{"formula": "ZrPtSi", "sg": "F-43m, No. 216", "case": "temperature: 300", "xc": "r2SCAN", "share of the heat-carrying phonons' scattering that is by four-phonon collisions at 300 K by the Boltzmann equation in r2SCAN [%]": 4, "free path beyond which half of the heat is carried at 300 K by the Boltzmann equation in r2SCAN [nm]": 91.6, "rise in the lattice thermal conductivity in r2SCAN at 300 K with one isotope of each element [%]": 2.3}
{"formula": "NaPb2SbS4", "sg": "Fmm2, No. 42", "xc": "r2SCAN+rVV10", "volume [Å³/atom]": 25.3}
{"formula": "Li2SrF4", "sg": "I422, No. 97", "xc": "r2SCAN", "energy of formation [eV/atom]": -3.50}
{"formula": "PtSbS", "sg": "P213, No. 198", "case": "wavelength: 950, thickness: 200", "xc": "r2SCAN, for the best-conducting or the mean polarisation", "energy of the lowest plasmon for the best-conducting or the mean polarisation [eV]": 19.47}
{"formula": "tetragonal thallium indium diselenide", "xc": "r2SCAN+rVV10", "static permittivity": 29.0}
{"formula": "Cs2NiF6", "sg": "Fm-3m", "xc": "self-consistent phonons (a learned potential corrected by PBEsol, on DFT's structure as the potential relaxed it when warm)", "volume at 300 K by SCPH in a potential corrected to PBEsol [Å³ per atom]": 20.22, "anharmonicity σ at 300 K by SCPH as relaxed by a learned potential corrected to PBEsol": 0.25}
{"formula": "ZrCdIn2", "sg": "P4/mmm", "xc": "PBEsol", "energy of formation [eV/atom]": -0.31}
{"formula": "AgNbSiO5", "sg": "Cc, No. 9", "xc": "r2SCAN", "energy of formation [eV/atom]": -2.42}
{"formula": "Bi(BF4)F2", "sg": "P21", "xc": "r2SCAN, of the electrons alone, at long wavelengths", "birefringence": 0.101, "refractive index": 1.599}
{"formula": "LiSrBi", "sg": "P-6m2, No. 187", "xc": "HSE06", "calculated band gap [eV]": 0.62}
{"formula": "KLiZnO2", "sg": "Pnma, No. 62", "xc": "r2SCAN", "energy of formation [eV/atom]": -1.66}
{"formula": "KNaS", "sg": "P4/nmm", "case": "temperature: 300", "xc": "Boltzmann equation in PET-MAD (on a structure that the potential relaxed and DFT didn't)", "mean lattice thermal conductivity at 300 K by the Boltzmann equation in a learned potential [W/(m K)]": 2.50, "lattice thermal conductivity in its best direction at 300 K by the Boltzmann equation in a learned potential [W/(m K)]": 2.70, "lattice thermal conductivity in its worst direction at 300 K by the Boltzmann equation in a learned potential [W/(m K)]": 2.10, "ratio of the best direction's lattice thermal conductivity to the worst's at 300 K by the Boltzmann equation in a learned potential": 1.30, "mean lattice thermal conductivity with one isotope of each element at 300 K by the Boltzmann equation in a learned potential [W/(m K)]": 2.50, "mean width of the phonons, as a share of their frequency, at 300 K by the Boltzmann equation in a learned potential [%]": 3.0}
{"formula": "Ca2BCN", "sg": "Cm, No. 8", "xc": "r2SCAN", "calculated band gap [eV]": 1.27}
{"formula": "LiNiAl5", "sg": "P4/mmm, No. 123", "xc": "PBEsol", "logarithmic mean energy of the phonons that couple [meV]": 21.7, "product of λ and the phonons' mean square energy [meV²]": 267}
{"formula": "YAlSe3", "sg": "C2/m", "xc": "r2SCAN", "electronic permittivity": 5.94, "lowest optical vibration [cm⁻¹]": 34, "highest vibration at Γ, with the longitudinal shift [cm⁻¹]": 415, "total width of the hyperbolic ranges [cm⁻¹]": 187, "lowest polar vibration [cm⁻¹]": 34}
{"formula": "LiLuCl4", "sg": "P2/c, No. 13", "xc": "r2SCAN+D4", "net moment [μB/atom]": 0.00}
{"formula": "Ca2Si2I", "sg": "P63/mmc, No. 194", "xc": "r2SCAN+rVV10", "energy of formation [eV/atom]": -0.86}
{"formula": "Bi4SnTe7", "sg": "P-3m1, No. 164", "xc": "r2SCAN+rVV10", "net moment [μB/atom]": 0.00}
{"formula": "GaGeSe", "sg": "R-3m", "xc": "r2SCAN+rVV10", "calculated Kane energy of the transition across the least direct gap [eV]": 2.96, "calculated height of the onset of absorption above the band gap [eV]": 0.24}
{"formula": "BaPd2P4", "sg": "I4/mmm", "xc": "r2SCAN", "volume [Å³/atom]": 20.0}
{"formula": "MgIr4Al3", "sg": "P4/mmm, No. 123", "xc": "r2SCAN", "phonon-limited resistivity at 300 K along the best direction in r2SCAN [μΩ cm]": 1.57, "ratio of the highest to the lowest resistivity by direction in r2SCAN": 1.06, "phonon-limited resistivity at 77 K by Ziman's formula in r2SCAN [μΩ cm]": 0.22, "rise of the phonon-limited resistivity with temperature at 300 K in r2SCAN [% per K]": 0.39, "Drude lifetime of the electrons at 300 K in r2SCAN [fs]": 84.7, "plasma energy in r2SCAN [eV]": 5.96}
{"formula": "CsRb2Li3Sb2", "sg": "R-3m", "xc": "r2SCAN", "volume [Å³/atom]": 37.3}
{"formula": "YbHg2", "sg": "P6/mmm", "xc": "r2SCAN", "net moment [μB/atom]": 0.00}
{"formula": "I-gold(I) bromide", "sg": "I41/amd, No. 141", "xc": "r2SCAN+D4", "electron mass in the lightest direction [mₑ]": 0.21, "electron mass in the heaviest direction [mₑ]": 0.28, "density-of-states mass of the electrons [mₑ]": 0.24, "electrons' distance to the next band at their edge [eV]": 0.12, "electrons' least distance to the next band, among the states near their edge [eV]": 0.03, "hole mass in the lightest direction [mₑ]": 0.30}
{"formula": "Na2CdO2", "sg": "I4/mmm, No. 139", "case": "carriers: electrons", "xc": "a thermal average over PBEsol's bands (fitted to HSE06's)", "electrons' conductivity mass on HSE06's bands [mₑ]": 0.561}
{"formula": "LiCa2AsO", "sg": "Ima2", "xc": "HSE06", "calculated least direct gap [eV]": 1.95}
{"formula": "CsIrS2", "sg": "P63/mmc, No. 194", "xc": "r2SCAN, harmonic", "ratio of the lowest phonon gap's upper edge to its lower (1 if there is no gap) by r2SCAN": 1.49, "top of the phonon spectrum by r2SCAN [cm⁻¹]": 366, "lowest optical phonon at Γ (negative if imaginary) by r2SCAN [cm⁻¹]": 39, "mean frequency of Cs's vibrations by r2SCAN [cm⁻¹]": 75, "root-mean-square displacement of Cs along one axis at 298 K by r2SCAN [Å]": 0.114, "root-mean-square displacement of Cs along one axis at 0 K by r2SCAN [Å]": 0.0433}
{"formula": "LiAlW2N4", "sg": "P-3m1", "xc": "r2SCAN", "energy of formation [eV/atom]": -0.91}
{"formula": "CrP2 (chromium diphosphide)", "sg": "C2/c, No. 15", "xc": "r2SCAN", "energy of formation [eV/atom]": -0.26}
{"formula": "BaPb2I6", "sg": "P-62m, No. 189", "xc": "HSE06", "calculated least direct gap [eV]": 2.42}
{"formula": "La4C3Br2", "sg": "C2/m", "xc": "r2SCAN", "volume [Å³/atom]": 23.6}
{"formula": "KGeAs", "sg": "R3m, No. 160", "xc": "r2SCAN", "difference 1/ε∞ − 1/ε0 behind the cooling": 0.0228}